Simulation summary

r²SCAN with a full core hole gives an O atom (neighbours Ga at 1.88 Å (which has 4 O), In at 2.08 Å (4 O), In at 2.13 Å (4 O); 2.35 Å from the defect) at an O vacancy (charge 0; the missing O was bonded to 3 In and 1 Ga; nearest metals In at 1.6 Å, In at 2.0 Å, Ga at 2.4 Å, In at 2.4 Å and In at 3.7 Å) in amorphous In-Ga mixed oxide with a molar In-to-Ga ratio of 1:1 (remark: such values missed their lab check; a learned potential made the glass) an O K-edge NEXAFS onset shift referenced to the same atom without the defect of -0.16 eV and a defect-induced shift of the same atom's O K-edge absorption centroid of -0.21 eV. r²SCAN with half a core hole predicts that an O atom (of a hydroxyl; neighbours In at 2.02 Å (which has 4 O), In at 2.12 Å (5 O); H at 0.996 Å; 1.0 Å from the defect) at interstitial H (charge +1; as a hydroxyl; nearest metals Zn at 2.4 Å, In at 2.5 Å, In at 2.7 Å, In at 2.7 Å and Zn at 3.6 Å) in a-InGaZnO₄ (low density, 5.24 g/cc) (remark: such values missed their lab check; a learned potential made the glass) has an O K-edge NEXAFS onset shift referenced to the same atom without the defect of 1.91 eV and a defect-induced shift of the same atom's O K-edge absorption centroid of 1.47 eV. r²SCAN with half a core hole gives an O atom (of a hydroxyl; neighbours Zn at 1.99 Å (which has 4 O), Zn at 2.04 Å (4 O), Zn at 2.10 Å (5 O); H at 0.966 Å; 0.97 Å from the defect) at interstitial H (charge +1; as a hydroxyl; nearest metals Zn at 2.3 Å, Zn at 2.4 Å, Zn at 2.4 Å, Zn at 2.5 Å and Zn at 2.9 Å) in amorphous In-Zn mixed oxide with a molar In-to-Zn ratio of 1:5 (remark: such values missed their lab check; a learned potential made the glass; includes a lasting rearrangement of the glass) an O K-edge NEXAFS onset shift referenced to the same atom without the defect of 2.25 eV and a defect-induced shift of the same atom's O K-edge absorption centroid of 1.56 eV. LAK with a full core hole on r²SCAN geometries predicts that an O atom (neighbours Ga at 1.86 Å (which has 4 O), In at 2.11 Å (5 O), In at 2.11 Å (6 O); 2.78 Å from the defect) at an O vacancy (charge +2; the missing O was bonded to 3 In and 1 Ga; nearest metals In at 2.4 Å, Ga at 2.5 Å, In at 2.5 Å, In at 2.6 Å and Ga at 3.3 Å) in amorphous In-Ga mixed oxide with a molar In-to-Ga ratio of 2:1 (remark: such values missed their lab check; a learned potential made the glass; includes a lasting rearrangement of the glass) has an O K-edge NEXAFS onset shift referenced to the same atom without the defect of -0.21 eV and a defect-induced shift of the same atom's O K-edge absorption centroid of 0.07 eV. LAK with a full core hole on r²SCAN geometries predicts that the O atom (of those within 4 Å) whose 1s level changes most at an O vacancy (charge 0) in a-In–Ga–Zn–O with cation ratio In:Ga:Zn = 1:3:6 (remark: such values missed their lab check; a learned potential made the glass; some sites may ionize in a larger cell; some sites include a lasting rearrangement of the glass) has an average defect-induced shift in the oxygen K-edge absorption onset over the 9 sites with 1 Ga and 3 Zn bonded neighbours, each referenced to the same atom without the defect of -0.33 eV, an O K-edge XAS onset shift versus the same atom in the defect-free cell, averaged over 5 sites with 1 In, 1 Ga and 2 Zn neighbours of -0.24 eV, an average defect-induced shift in the oxygen K-edge absorption onset over the 3 sites with 1 In and 3 Zn bonded neighbours, each referenced to the same atom without the defect of -0.35 eV, a mean O K-edge XAS centroid shift over 33 sites, relative to the same atom in the defect-free structure of -0.05 eV, an O K-edge XANES centroid shift vs. the same atom without the defect (min of 33 sites) of -0.39 eV and an O K-edge absorption centroid shift relative to the same atom without the defect, maximum over 33 sites of 0.26 eV. r²SCAN with a full core hole predicts that an O atom (neighbours Ga at 1.85 Å (which has 4 O), Ga at 1.87 Å (4 O), Zn at 1.94 Å (3 O); 2.62 Å from the defect) at an O vacancy (charge 0; the missing O was bonded to 2 In, 1 Ga and 1 Zn; nearest metals Zn at 1.7 Å, In at 2.1 Å, In at 2.1 Å, Ga at 2.5 Å and In at 3.3 Å) in a-In–Ga–Zn–O with cation ratio In:Ga:Zn = 1:2:1 (remark: such values missed their lab check; a learned potential made the glass) has an O K-edge NEXAFS onset shift referenced to the same atom without the defect of 0.00 eV and a defect-induced shift of the same atom's O K-edge absorption centroid of -0.19 eV. r²SCAN with half a core hole gives an O atom (of a hydroxyl; neighbours Ga at 1.90 Å (which has 4 O), Zn at 2.14 Å (4 O), Zn at 2.33 Å (4 O); H at 0.989 Å; 0.99 Å from the defect) at interstitial H (charge +1; as a hydroxyl; nearest metals Ga at 2.4 Å, Ga at 2.6 Å, Zn at 2.6 Å, Zn at 2.6 Å and Zn at 2.6 Å) in amorphous Ga-Zn mixed oxide with a molar Ga-to-Zn ratio of 1:1 (remark: such values missed their lab check; a learned potential made the glass; includes a lasting rearrangement of the glass) an O K-edge NEXAFS onset shift referenced to the same atom without the defect of 1.93 eV and a defect-induced shift of the same atom's O K-edge absorption centroid of 1.55 eV. r²SCAN with half a core hole gives an O atom (of a hydroxyl; neighbours Zn at 2.08 Å (which has 4 O), In at 2.17 Å (6 O), Zn at 2.21 Å (6 O); H at 0.972 Å; 0.97 Å from the defect) at interstitial H (charge +1; as a hydroxyl; nearest metals Zn at 2.5 Å, In at 2.6 Å, Zn at 2.7 Å, Ga at 2.9 Å and Zn at 2.9 Å) in a-In–Ga–Zn–O with cation ratio In:Ga:Zn = 2:1:1 (remark: such values missed their lab check; a learned potential made the glass; includes a lasting rearrangement of the glass) an O K-edge NEXAFS onset shift referenced to the same atom without the defect of 1.87 eV and a defect-induced shift of the same atom's O K-edge absorption centroid of 1.29 eV.